- pristine ruthenium (0001) substrate, surface Ru atom (bonded to 9 Ru, and to W of the adsorbate; level with the adsorbate-free surface's top heavy atom; one of 2 alike) beside the adsorbed product of the step W(CO)5* → W(CO)4* + CO* (earlier: W(CO)6 dissociates at its bond to CO), θ = 0.99 nm⁻²: r²SCAN ΔSCF on r²SCAN+rVV10 geometries (remark: its lab check passed, but had no case like this; the product may have lower forms) Fermi-referenced Ru 3d5/2 XPS binding energy calibrated to a single measured peak 279.56 eV, Ru 3d5/2 chemical shift referenced to the substrate's own Ru 3d5/2 line -0.43 eV, initial-state term of ΔE_B(Ru 3d5/2) relative to the substrate line -0.34 eV, final-state (screening) contribution to the Ru 3d5/2 binding energy shift from the substrate line -0.09 eV
- bare, unpassivated (110) RuAl, surface Ru atom (bonded to 6 Al and 4 Ru, and to Sn of the adsorbate; level with the adsorbate-free surface's top heavy atom) beside reacted Sn(NMe2)4 (split into C6H18N3Sn (on Al and Ru) and C2H6N (on Al and Ru)), θ = 1.00 nm⁻²: PBEsol ΔSCF on r²SCAN+rVV10 geometries (remark: its lab check passed, but had no case like this; its calibration, in a metal, may not carry over; other products may be lower) Fermi-referenced Ru 3d5/2 XPS binding energy calibrated to a single measured peak 278.79 eV